Task: estimate the rev-vdW-DF2 result for adsorbed SiH2I2 on tetragonal MoSi2(112) (Si termination, 6.5 Br/nm² preadsorbed) (1.24 nm² cell) (remark: the surface itself rearranges; the layer has a lower arrangement that the search missed).
Answer: adsorbate net charge from Bader charge analysis 0.02 e, adsorbate-induced work function change 0.10 eV and highest harmonic wavenumber of the adsorbate 2201 cm⁻¹

Task: estimate the rev-vdW-DF2 result for Al(CH3)3 adsorbed on the N(CH3)2-precovered Al-terminated Al3Ti(110) surface (3.6 N(CH3)2/nm²) (1.4 nm² cell) (remark: an adsorbed state may be short-lived; it may split as it lands).
Answer: adsorbate net charge from Bader charge analysis -0.03 e, adsorbate-induced work function change 0.04 eV and highest harmonic wavenumber of the adsorbate 3010 cm⁻¹

Q: What does rev-vdW-DF2 give for SiH3 adsorbed on Ni/Si-terminated NiSi(111) precovered with 1.9 Me-amd per nm² (1.54 nm² cell, Me-amd: N,N'-dimethylacetamidinate) (remark: the layer rearranges into a higher form than its reference, and a lower one may exist; the search may have missed a lower arrangement of the layer)?
A: The adsorbate net charge from Bader charge analysis is -0.15 e, the adsorbate-induced work function change is -0.34 eV and the highest harmonic wavenumber of the adsorbate is 2102 cm⁻¹.

Q: What does r2SCAN+rVV10 give for CoCp(CO)2 adsorbed on bare hexagonal La2O3(0001) (coverage 0.83 per nm², intact)?
A: The Q_Bader(adsorbate), net is -0.21 e and the change in vacuum level on adsorption is 0.41 eV.

Q: What does rev-vdW-DF2 give for MoO2(acac)2 adsorbed on Mo(110) precovered with 1.7 acac per nm² (1.75 nm² cell, acac: acetylacetonate) (remark: the search may have missed a lower arrangement of the layer)?
A: The adsorbate net charge from Bader charge analysis is -2.48 e, the adsorbate-induced work function change is -0.42 eV and the highest harmonic wavenumber of the adsorbate is 3108 cm⁻¹.

Q: What does rev-vdW-DF2 give for N2O adsorbed on a (111) iridium surface already carrying 1.9 ethylcyclopentadienyl ligands per square nanometer (1.61 nm² cell)?
A: The adsorbate net charge from Bader charge analysis is -0.82 e, the adsorbate-induced work function change is 0.37 eV and the highest harmonic wavenumber of the adsorbate is 1502 cm⁻¹.

Task: estimate the r2SCAN+rVV10 result for MoO2Cl2 adsorbed on bare Au(111) (coverage 0.86 per nm², intact) (remark: the real surface's reconstruction is left out).
Answer: Q_Bader(adsorbate), net -0.08 e and work function shift upon adsorption -0.04 eV

Q: What does rev-vdW-DF2 give for Ru(tmm) adsorbed on Al/Ru-terminated RuAl(110) (tmm: trimethylenemethane)?
A: The adsorbate net charge from Bader charge analysis is -0.90 e, the ΔΦ upon adsorption (1 adsorbate per 1.01 nm²) is -0.73 eV and the highest harmonic wavenumber of the adsorbate is 3083 cm⁻¹.